With r2SCAN+rVV10, we obtain for Ga2AuCuTe4 [I-42m, tetragonal] a percentage of solar radiation absorbed by an opaque slab of 66 %, a luminous transmittance T_lum for a 10 nm thin film of 50 %, a width of the hyperbolic region of 0.00 eV and an absorptive part ε_2 of the interband dielectric function averaged from 800 to 2500 nm of 5.7.

Calculations on ordered Sn0.125Ge0.875 [P-43m, cubic] with r2SCAN yield an E_f of 0.0 eV/atom.